Computed values

According to LAK on r²SCAN geometries, an H atom (neighbours Zn at 1.74 Å (which has 4 O), Zn at 1.79 Å (3 O), Zn at 2.07 Å (4 O); nearest O at 2.46 and 2.54 Å) at interstitial H (charge 0; as H on metal; nearest metals Zn at 1.7 Å, Zn at 1.8 Å, Zn at 2.1 Å, Ga at 3.3 Å and Ga at 3.5 Å) in amorphous Ga-Zn oxide (Ga:Zn = 2:1) (remark: a learned potential made the glass; this form is never the stable one in HSE06) has an A_iso(¹H) of 424 MHz, a smallest-magnitude eigenvalue of the ¹H hyperfine matrix of 423 MHz, a principal value of A(¹H) with the second-largest magnitude of 424 MHz and a ¹H hyperfine coupling tensor principal component (largest in magnitude) of 426 MHz.
According to LAK on r²SCAN geometries, an H that isn't a hydroxyl's at an O vacancy holding one H (charge 0; with one electron trapped on metals) in amorphous Ga-Zn oxide (Ga:Zn = 5:1) (remark: not checked against measurements; a learned potential made the glass; such forms are almost never the stable ones; some sites may ionize in a larger cell; some sites aren't minima in HSE06) has an A_iso(¹H) (avg. of 21 sites) of 88 MHz, a minimum isotropic ¹H HFCC across 21 sites of -2 MHz, a highest ¹H isotropic hyperfine coupling A_iso among 21 sites of 254 MHz, a standard deviation (1σ) of the ¹H isotropic hyperfine coupling constant over 21 sites of 75 MHz, an isotropic ¹H hyperfine coupling (mean over the 3 sites where it's bonded to 1 Ga) of 40 MHz and an isotropic ¹H hyperfine coupling (mean over the 13 sites where it's bonded to 2 Ga) of 98 MHz.
At the HSE06 on r²SCAN geometries level, an H atom (nearest O at 0.995 and 2.49 Å; its O has Zn at 1.89 Å (which has 4 O), Ga at 2.03 Å (5 O), Ga at 2.29 Å (5 O)) at interstitial H (charge 0; as a hydroxyl; nearest metals Ga at 2.1 Å, Ga at 2.4 Å, Zn at 2.4 Å, Ga at 2.6 Å and Ga at 3.3 Å) in a-InGaZnO (In:Ga:Zn = 1:4:1) (remark: not checked against measurements; a learned potential made the glass; it may ionize in a larger cell; this form is never the stable one in HSE06) shows an A_iso(¹H) of -13.6 MHz, a smallest-magnitude eigenvalue of the ¹H hyperfine matrix of 37.0 MHz, a principal value of A(¹H) with the second-largest magnitude of -38.8 MHz and a ¹H hyperfine coupling tensor principal component (largest in magnitude) of -39.1 MHz.
According to DFT-r2SCAN, an H atom (neighbours Ga at 1.62 Å (which has 4 O), Ga at 2.13 Å (3 O); nearest O at 2.60 and 2.74 Å) at an O vacancy holding one H (charge 0; as H on metal; the missing O was bonded to 3 Ga; nearest metals Ga at 1.8 Å, Ga at 2.0 Å, Ga at 2.2 Å, Ga at 3.2 Å and Ga at 3.3 Å) in Ga₂O₃ in the amorphous state (remark: not checked against measurements; a learned potential made the glass; this form is never the stable one in HSE06) has an A_iso(¹H) of 41.1 MHz, a smallest-magnitude eigenvalue of the ¹H hyperfine matrix of 31.5 MHz, a principal value of A(¹H) with the second-largest magnitude of 33.3 MHz and a ¹H hyperfine coupling tensor principal component (largest in magnitude) of 58.4 MHz.
At the HSE06 on r²SCAN geometries level, an H atom (neighbours In at 2.44 Å (which has 5 O); nearest O at 2.69 and 2.73 Å; H at 0.760 Å) at an O vacancy holding two H (charge +1; as H2; the missing O was bonded to 1 In and 2 Ga; nearest metals Ga at 1.8 Å, In at 2.1 Å, Ga at 3.0 Å, Ga at 3.0 Å and Ga at 3.2 Å) in amorphous In-Ga-O with In:Ga = 1:1 (remark: not checked against measurements; a learned potential made the glass; it may ionize in a larger cell; this form is never the stable one in HSE06) shows an A_iso(¹H) of -8.1 MHz, a smallest-magnitude eigenvalue of the ¹H hyperfine matrix of 6.9 MHz, a principal value of A(¹H) with the second-largest magnitude of -15.0 MHz and a ¹H hyperfine coupling tensor principal component (largest in magnitude) of -16.2 MHz.
At the LAK on r²SCAN geometries level, an H atom (neighbours In at 1.86 Å (which has 5 O), In at 1.93 Å (5 O); nearest O at 2.47 and 2.51 Å) at an O vacancy holding one H (charge 0; as H on metal; the missing O was bonded to 3 In; nearest metals In at 1.6 Å, In at 2.1 Å, In at 2.4 Å, In at 3.1 Å and In at 3.8 Å) in In₂O₃ in the amorphous state (remark: not checked against measurements; a learned potential made the glass; this form is never the stable one in HSE06) shows an A_iso(¹H) of 9.7 MHz, a smallest-magnitude eigenvalue of the ¹H hyperfine matrix of 8.7 MHz, a principal value of A(¹H) with the second-largest magnitude of 9.0 MHz and a ¹H hyperfine coupling tensor principal component (largest in magnitude) of 11.4 MHz.
According to DFT-r2SCAN, an H atom (neighbours Zn at 1.70 Å (which has 4 O), Zn at 1.70 Å (4 O); nearest O at 2.38 and 2.62 Å) at interstitial H (charge 0; as H on metal; nearest metals Zn at 1.7 Å, Zn at 1.7 Å, Zn at 2.6 Å, Zn at 3.3 Å and Ga at 3.4 Å) in a-InGaZnO (In:Ga:Zn = 1:3:6) (remark: a learned potential made the glass; the structure isn't a minimum in HSE06; this form is never the stable one in HSE06) has an A_iso(¹H) of 302 MHz, a smallest-magnitude eigenvalue of the ¹H hyperfine matrix of 300 MHz, a principal value of A(¹H) with the second-largest magnitude of 302 MHz and a ¹H hyperfine coupling tensor principal component (largest in magnitude) of 304 MHz.
At the LAK on r²SCAN geometries level, an H that isn't a hydroxyl's at an O vacancy holding two H (charge +1; with a neutral H atom or a hole on O) in amorphous In-Zn-O with In:Zn = 1:3 (remark: a learned potential made the glass; such forms are almost never the stable ones; some sites aren't minima in HSE06; some sites ionize in HSE06) shows an A_iso(¹H) (avg. of 8 sites) of 292 MHz, a minimum isotropic ¹H HFCC across 8 sites of 7 MHz, a highest ¹H isotropic hyperfine coupling A_iso among 8 sites of 649 MHz and a standard deviation (1σ) of the ¹H isotropic hyperfine coupling constant over 8 sites of 232 MHz.
At the HSE06 on r²SCAN geometries level, an H atom (neighbours Zn at 1.67 Å (which has 3 O), In at 1.83 Å (4 O); nearest O at 2.32 and 2.72 Å) at an O vacancy holding one H (charge 0; as H on metal; the missing O was bonded to 3 In and 1 Zn; nearest metals Ga at 1.7 Å, In at 1.8 Å, In at 2.3 Å, Zn at 2.9 Å and In at 3.6 Å) in a-InGaZnO (In:Ga:Zn = 2:1:1) (remark: not checked against measurements; a learned potential made the glass; this form is never the stable one in HSE06) shows an A_iso(¹H) of 9.6 MHz, a smallest-magnitude eigenvalue of the ¹H hyperfine matrix of 8.0 MHz, a principal value of A(¹H) with the second-largest magnitude of 8.6 MHz and a ¹H hyperfine coupling tensor principal component (largest in magnitude) of 12.1 MHz.
At the HSE06 on r²SCAN geometries level, an H atom (neighbours In at 1.97 Å (which has 4 O), In at 1.98 Å (5 O), In at 2.40 Å (4 O); nearest O at 2.43 and 2.50 Å) at an O vacancy holding one H (charge 0; as H on metal; the missing O was bonded to 3 In and 1 Zn; nearest metals In at 1.8 Å, Zn at 2.2 Å, In at 2.5 Å, In at 2.7 Å and In at 2.8 Å) in low-density a-InGaZnO₄ (ρ = 5.53 g/cm³) (remark: not checked against measurements; a learned potential made the glass; it may ionize in a larger cell; this form is never the stable one in HSE06) shows an A_iso(¹H) of 57.5 MHz, a smallest-magnitude eigenvalue of the ¹H hyperfine matrix of 53.7 MHz, a principal value of A(¹H) with the second-largest magnitude of 54.2 MHz and a ¹H hyperfine coupling tensor principal component (largest in magnitude) of 64.5 MHz.
According to HSE06 on r²SCAN geometries, an H atom (neighbours Zn at 1.65 Å (which has 3 O), Zn at 2.11 Å (4 O); nearest O at 2.37 and 2.55 Å) with the most spin in its sphere at interstitial H (charge 0; as H on metal; nearest metals Zn at 1.6 Å, Zn at 2.1 Å, Zn at 2.8 Å, Zn at 3.2 Å and In at 3.3 Å) in a-InGaZnO (In:Ga:Zn = 1:1:2) (remark: a learned potential made the glass; the structure isn't a minimum in HSE06; this form is never the stable one in HSE06) has an A_iso(¹H) of 865 MHz, a smallest-magnitude eigenvalue of the ¹H hyperfine matrix of 863 MHz, a principal value of A(¹H) with the second-largest magnitude of 865 MHz and a ¹H hyperfine coupling tensor principal component (largest in magnitude) of 866 MHz.
According to DFT-r2SCAN, an H atom (neighbours Zn at 1.69 Å (which has 4 O), Zn at 1.80 Å (4 O); nearest O at 2.32 and 2.52 Å) at interstitial H (charge 0; as H on metal; nearest metals Zn at 1.7 Å, Zn at 1.8 Å, Zn at 2.9 Å, In at 3.1 Å and Zn at 3.2 Å) in amorphous In-Zn-O with In:Zn = 1:2 (remark: a learned potential made the glass; this form is never the stable one in HSE06) has an A_iso(¹H) of 508 MHz, a smallest-magnitude eigenvalue of the ¹H hyperfine matrix of 506 MHz, a principal value of A(¹H) with the second-largest magnitude of 507 MHz and a ¹H hyperfine coupling tensor principal component (largest in magnitude) of 509 MHz.